Computed values

LiCuAl2Se4 (P2221) / r2SCAN+rVV10 / bulk modulus 58 GPa
hexagonal CsBa$_{11}$Th$_{4}$Au$_{24}$Zn$_{8}$ (No. 183) / DFT-r2SCAN / shear modulus 17 GPa / Young's modulus 47 GPa
orthorhombic Rb$_{2}$CuAs (No. 63), (100) surface / DFT-r2SCAN / semilocal ionisation energy 1.31 eV / semilocal electron affinity 0.00 eV
triclinic CaUHf$_{22}$O$_{24}$N$_{16}$ (No. 1) / r2SCANh / computed band gap 2.63 eV
monoclinic K$_{16}$NiMo$_{7}$O$_{32}$ (No. 6), spin-restricted / r2SCAN+U / volume 17.9 Å³ per atom
NiMnSn2O6 (R-3), element: Mn / PBEsol+U+V (U and V by linear response) / largest moment of an atom by PBEsol+U+V 4.20 μB
monoclinic Ba$_{2}$WP$_{3}$ (No. 12) / DFT-r2SCAN / volume 26.9 Å³ per atom
monoclinic Sr$_{3}$LaAs$_{2}$Te (No. 5) / DFT-r2SCAN / largest atomic moment 0.31 μB / magnetisation 0.00 T / lead of parallel spins over the best other order -9 meV per magnetic atom
x-Ca$_{2}$SiO$_{4}$ / DFT-r2SCAN / bulk modulus 78 GPa
monoclinic Mg$_{4}$HgAl$_{2}$Se$_{8}$ (No. 3) / DFT-HSE06 / computed least direct gap 2.49 eV / computed band gap with spin-orbit coupling 2.40 eV
LiBa3LuSi2N6 (Cc) / r2SCANh / computed band gap 2.95 eV
hexagonal Nb$_{3}$C$_{2}$Se$_{2}$ (No. 186) / r2SCAN+rVV10 / net magnetic moment 0.00 μB per atom
Ti4C3N (R-3m) / DFT-r2SCAN / shear modulus 211 GPa / Young's modulus 502 GPa
rhombohedral CoNi$_{2}$ (No. 166), (10$\bar{1}$7) surface / DFT-r2SCAN / work function 4.66 eV
tetragonal Ba$_{2}$SrO$_{2}$(O$_{2}$) (No. 129) / DFT-r2SCAN / density 5.54 g/cm³ / energy above competing phases 36 meV/atom / cohesive energy 4.96 eV/atom
monoclinic RbCa$_{2}$Mo$_{2}$ReO$_{12}$ (No. 15) / DFT-r2SCAN / mean surface energy of the equilibrium shape 0.27 J/m² / share of the equilibrium shape on its main form of face 54 % / flatness of the equilibrium shape 2.8 / elongation of the equilibrium shape 1.01 / sphericity of the equilibrium shape 0.78 / formation energy of a 5 nm particle -2.453 eV per atom
orthorhombic CsCo$_{3}$O$_{6}$ (No. 63) / DFT-r2SCAN / net magnetic moment 0.00 μB per atom
monoclinic Cs$_{2}$PbHf$_{2}$O$_{6}$ (No. 14) / DFT-r2SCAN / shear modulus 28 GPa / Young's modulus 74 GPa
orthorhombic Hf$_{2}$Ta$_{2}$O$_{9}$ (No. 46), (100) surface / DFT-r2SCAN / surface energy 1.45 J/m²
monoclinic Rh$_{2}$BiSb (No. 11) / r2SCAN+rVV10 / volume 19.4 Å³ per atom
rhombohedral LaZr$_{3}$C$_{2}$N$_{2}$ (No. 166), (01$\bar{1}$8) surface / DFT-r2SCAN / surface energy 1.27 J/m²
tetragonal TiGe$_{2}$V$_{2}$O$_{10}$ (No. 136) / r2SCAN+U / largest atomic moment 0.83 μB / magnetisation 0.00 T / lead of parallel spins over the best other order -2 meV per magnetic atom
monoclinic AgAuSc$_{2}$O$_{4}$ (No. 10) / DD-r2SCANH with spin-orbit coupling / excess of the least direct gap over the band gap by DD-r2SCANH 0.03 eV
ZrAl8C7 (R-3m) / DFT-r2SCAN / net magnetic moment 0.00 μB per atom